First-principles data

r2SCAN+rVV10 run on wurtzite-structure AlN containing 25 at.% magnesium and 12.5 at.% vanadium relative to total cations, zero external stress, random alloy modelled by one Al30Mg12V6N48 SQS, no domain walls (remark: not checked against measurements; the gap is narrow, which makes responses unsure) finished: C11 = 317 GPa, C12 = 129 GPa, C13 = 112 GPa, C33 = 250 GPa, C44 = 94 GPa
ωB97M-V without VV10//ωB97X-D3(BJ) run on gaseous PH(NH2), name: amidohydridophosphorus (remark: not checked against measurements; a structure keeps a stray imaginary mode) finished: mean static electronic polarisability = 5.89 Å3
HSE06 on r2SCAN geometries run on amorphous InGaZnO4 generated with a cooling rate of 3 K/ps, In atom (neighbours O at 2.17, 2.17, 2.19, 2.24, 2.28 and 2.31 Å; nearest metal Ga at 3.14 Å; 3.12 Å from the defect) at interstitial H (charge +1; as a hydroxyl; nearest metals Ga at 2.3 Å, In at 2.5 Å, In at 2.8 Å, In at 3.1 Å and Zn at 3.2 Å) (remark: such values missed their lab check, which had only other elements; a learned potential made the glass) finished: ¹¹⁵In NQCC (C_Q) = 155 MHz, asymmetry parameter η of the electric field gradient tensor = 0.82
harmonic transition-state theory on r2SCAN+rVV10//rev-vdW-DF2 run on reaction CH2CHCH2* + O* → CH2CCH2* + OH* on the Mo(321) surface (remark: the same calculation in rev-vdW-DF2 missed its lab check on barriers) finished: log10(k_f/s⁻¹) at 200 °C, per site at unit coverages = -3.9, log10(k_f/s⁻¹) at 300 °C, per site at unit coverages = -1.0, log10(k_f/s⁻¹) at 400 °C, per site at unit coverages = 1.0, lg(k_rev/s⁻¹) at 300 °C, site-normalised, unit coverages = 4.1